According to r2SCAN+rVV10, TlMgInBr6 (P312) has an electron effective mass in the ab plane of 1.3 m_0 and a c-axis electron effective mass of 0.83 m_0.

According to r²SCAN, MnAuSn2 (P-3m1) has a CIE 1976 lightness of 87, a CIELAB red-green coordinate a* of 0.00, a color parameter b* of 2 and a C* of 2.

At the r²SCAN level, Nb₃Ru₃Ge₂Si (P31m) shows a B0 of 225 GPa.

At the r²SCAN level, Mn₂FeB₂ (P4/mbm) shows a volume-specific absorption cross-section σ_abs/V of a small sphere in H₂O (400–700 nm) of 16 μm²/μm³ and a volume-specific absorption cross-section σ_abs/V of a small sphere in H₂O (700–1350 nm) of 4.1 μm²/μm³.

At the r²SCAN level, B₈O (Cm) shows an average atomic basin volume of boron from Bader analysis of 6.9 Å3 and an average atomic basin volume of oxygen from Bader analysis of 11.2 Å3.

At the r²SCAN level, Fe2Ni2Ir (C2/m) shows a Drude plasma frequency of 4.36 eV, an RMS Fermi velocity of 3.96 ×10⁵ m/s, a ρλ of 12.8 ×10⁻¹⁶ Ω m², a minimum unscreened plasma frequency of 4.31 eV, a largest principal plasma frequency of 4.46 eV and a product of bulk resistivity and mean free path (ρ0λ) along the optimal axis of 11.5 ×10⁻¹⁶ Ω m².

According to r²SCAN, ScPd₂Cd (Fm3̄m) has a Drude plasma frequency of 6.61 eV, an RMS Fermi velocity of 7.05 ×10⁵ m/s and a ρλ of 8.33 ×10⁻¹⁶ Ω m².

At the r²SCAN level, Ba2MgPt4Sb3 (P-4m2) shows an average atomic basin volume of barium from Bader analysis of 25.3 Å3, an average atomic basin volume of magnesium from Bader analysis of 6.9 Å3, an average atomic basin volume of platinum from Bader analysis of 27.7 Å3 and an average atomic basin volume of antimony from Bader analysis of 23.2 Å3.

According to r²SCAN, Li₂CaPbF₈ (I4̄) has a volume of 11.7 Å3/atom.

At the r²SCAN level, Pd4CuInP (P4/mmm) shows a volume of 15.2 Å3/atom.

At the r²SCAN level, Li2InAlF6 (Imm2) shows a hole effective mass along [100] of 1.4 m_0, a hole effective mass along the b axis of 1.5 m_0 and a hole effective mass along the c axis of 16 m_0.

According to r²SCAN, Fr₂GdF₆ (P6̄2m) has a bulk resistivity times mean free path along the axis where the product is largest of 221 ×10⁻¹⁶ Ω m² and a transport spin polarisation of -100 %.